With r²SCAN, we obtain for L12 AlCu3(110) surface a γ_surf of 1.73 J/m^2.